Calculated properties

The (11-20) surface of Al<sub>2</sub>Si<sub>7</sub>C<sub>7</sub>N<sub>2</sub> [#156] (against: TiO2) was studied in band alignment (HSE06, as a correction to r²SCAN+rVV10), where its HSE06 conduction band minimum of the most stable surface referenced to the rutile TiO<sub>2</sub> CBM equals 0.58 eV, its hole barrier Φ<sub>h</sub> from rutile TiO<sub>2</sub> at the HSE06 level equals -2.85 eV and its lower of the electron and hole barriers from rutile TiO<sub>2</sub> at the HSE06 level equals -2.85 eV. Within band alignment (HSE06, as a correction to r²SCAN+rVV10), the (100) surface of CsGeBr3 [Cmc21] (remark: about 0.9 eV more on a face of like energy) is found to have a HSE06 conduction band minimum of the most stable surface referenced to the rutile TiO<sub>2</sub> CBM of 1.36 eV. The (010) surface of thallium triiodide [#63] (against: TiO2) was studied in band alignment (HSE06, as a correction to r²SCAN+rVV10), where its HSE06 conduction band minimum of the most stable surface referenced to the rutile TiO<sub>2</sub> CBM equals -0.29 eV, its hole barrier Φ<sub>h</sub> from rutile TiO<sub>2</sub> at the HSE06 level equals -1.75 eV and its lower of the electron and hole barriers from rutile TiO<sub>2</sub> at the HSE06 level equals -1.75 eV. The (20-1) surface of YScBr<sub>3</sub> [#12] (against: TiO2) was studied in band alignment (HSE06, as a correction to r²SCAN+rVV10), where its HSE06 conduction band minimum of the most stable surface referenced to the rutile TiO<sub>2</sub> CBM equals 1.80 eV, its hole barrier Φ<sub>h</sub> from rutile TiO<sub>2</sub> at the HSE06 level equals -4.10 eV and its lower of the electron and hole barriers from rutile TiO<sub>2</sub> at the HSE06 level equals -4.10 eV. Within band alignment (HSE06, as a correction to r²SCAN+rVV10), the (11-1) surface of ordered CuGaTe<sub>1.5</sub>Se<sub>0.5</sub> [#5] (against: TiO2) is found to have a HSE06 conduction band minimum of the most stable surface referenced to the rutile TiO<sub>2</sub> CBM of 1.01 eV, a hole barrier Φ<sub>h</sub> from rutile TiO<sub>2</sub> at the HSE06 level of -3.07 eV and a lower of the electron and hole barriers from rutile TiO<sub>2</sub> at the HSE06 level of -3.07 eV. The (0001) surface of AlGeSe [R-3m] (against: TiO2) was studied in band alignment (HSE06, as a correction to r²SCAN+rVV10), where its HSE06 conduction band minimum of the most stable surface referenced to the rutile TiO<sub>2</sub> CBM equals 1.58 eV, its hole barrier Φ<sub>h</sub> from rutile TiO<sub>2</sub> at the HSE06 level equals -3.59 eV and its lower of the electron and hole barriers from rutile TiO<sub>2</sub> at the HSE06 level equals -3.59 eV. The (0001) surface of AlSiSe [#166] (against: TiO2) was studied in band alignment (HSE06, as a correction to r²SCAN+rVV10), where its HSE06 conduction band minimum of the most stable surface referenced to the rutile TiO<sub>2</sub> CBM equals 1.45 eV, its hole barrier Φ<sub>h</sub> from rutile TiO<sub>2</sub> at the HSE06 level equals -3.07 eV and its lower of the electron and hole barriers from rutile TiO<sub>2</sub> at the HSE06 level equals -3.07 eV. Within band alignment (HSE06, as a correction to r²SCAN+rVV10), the (0001) surface of NaNbMo<sub>2</sub>S<sub>6</sub> [#147] (against: TiO2) is found to have a HSE06 conduction band minimum of the most stable surface referenced to the rutile TiO<sub>2</sub> CBM of 0.08 eV, a hole barrier Φ<sub>h</sub> from rutile TiO<sub>2</sub> at the HSE06 level of -2.44 eV and a lower of the electron and hole barriers from rutile TiO<sub>2</sub> at the HSE06 level of -2.44 eV.